Calculated properties

| Formula | Symmetry | Functional | Cohesive-energy reduction from diffusion quantum Monte Carlo [eV atom⁻¹] |
|---|---|---|---|
| Br | Cmce | derived from diffusion Monte Carlo on cohesion (with LDA's fixed nodes, against r²SCAN+rVV10) | 0.13 |
| ClF5 | I4 | derived from diffusion Monte Carlo on cohesion (with LDA's fixed nodes, against r²SCAN+rVV10) | 0.37 |
| ScHSe | P-6m2 | derived from diffusion Monte Carlo on cohesion (with LDA's fixed nodes, against r²SCAN+rVV10) | 0.21 |
| TeO2 | Ama2 | derived from diffusion Monte Carlo on cohesion (with LDA's fixed nodes, against r²SCAN+rVV10) | 0.39 |
| 1T-Sc2CCl2 | - | derived from diffusion Monte Carlo on cohesion (with LDA's fixed nodes, against r²SCAN+rVV10) | 0.28 |
| cubic Rb3Sb | Fm-3m | derived from diffusion Monte Carlo on cohesion (with LDA's fixed nodes, against r²SCAN+rVV10) | 0.08 |
| BrF5 | I4 | derived from diffusion Monte Carlo on cohesion (with LDA's fixed nodes, against r²SCAN+rVV10) | 0.29 |
| SbSeI | P3m1 | derived from diffusion Monte Carlo on cohesion (with LDA's fixed nodes, against r²SCAN+rVV10) | 0.24 |
| CaBePH | P3m1 | derived from diffusion Monte Carlo on cohesion (with LDA's fixed nodes, against r²SCAN) | 0.19 |
| CaBeAsH | P3m1 | derived from diffusion Monte Carlo on cohesion (with LDA's fixed nodes, against r²SCAN+rVV10) | 0.31 |
| cubic CsK2Sb | - | derived from diffusion Monte Carlo on cohesion (with LDA's fixed nodes, against r²SCAN+rVV10) | 0.11 |
| cubic Na3Sb | - | derived from diffusion Monte Carlo on cohesion (with LDA's fixed nodes, against r²SCAN+rVV10) | 0.06 |